DFT results

Task: estimate the optB88-vdW//rev-vdW-DF2 result for loss of one H atom from adsorbed CH3CHCH3 to the surface, forming CH3CCH3* and H*, on Al-terminated NiAl(100) (remark: not checked against measurements).
Answer: ΔE_rxn (species adsorbed separately) -0.04 eV